First-principles data

| Crystal | Space group | Case | Method | Remark | Highest-frequency Γ mode without LO–TO splitting [cm⁻¹] |
|---|---|---|---|---|---|
| ScAgSe2 | R3m | +1.5% uniaxial strain along [0001] | DFT-PBEsol | without LO-TO splitting | 279 |
| Fe7Al2 | P-3m1 | at 6 GPa | MEAM (force field) | without LO-TO splitting | 368 |
| Ca2Cd2AsS2Cl | Imm2 | on the lattice of Ca2Mg2AsS2Cl | DFT-r2SCAN | without LO-TO splitting | 310 |
| KLiGeCl6 | F-43m | - | DFT-HSE06 | without LO-TO splitting | 330 |
| ordered NaMgP0.5Sb0.5 | P4mm | - | PET-OMat-S (machine-learned potential) | without LO-TO splitting | 312 |
| Na2MgZnSTe2 | Cm | - | PET-OMAD-S (machine-learned potential) | without LO-TO splitting | 373 |
| MgSe | P42/mnm | - | DFT-r2SCAN | without LO-TO splitting | 316 |
| TiCu3 | I4/mmm | on the lattice of TiAl3 | DFT-HSE06 | without LO-TO splitting | 203 |